Simulation summary

1. nickel manganese vanadium oxide Ni3Mn3V4O16 (C2221): r2SCAN+U shear modulus 58 GPa, Young's modulus 150 GPa
2. lithium actinium antimonide Li6AcSb3 (R-3m): r2SCAN+rVV10 energy of the cheapest swap of two unlike atoms 2.42 eV
3. Mg12As3N5 (Ia-3d): HSE06 hybrid DFT calculated band gap 1.0 eV
4. ordered Cd0.75Zn0.25Te (Pmn21): r2SCAN+rVV10 shear modulus 15 GPa, Young's modulus 41 GPa
5. manganese scandium oxide MnSc2O4 (Fd-3m), (100) face, another cut: r2SCAN+U surface energy 1.3 J/m2
6. Ac4Ni3Ir (Pmm2): r2SCAN meta-GGA volume 26 Å³/atom
7. intermetallic Lu6Ni3Zn2 (I4/mmm): r2SCAN meta-GGA volume 20 Å³/atom
8. Hf8BaC4O8 (P-3m1): r2SCAN meta-GGA volume 16 Å³/atom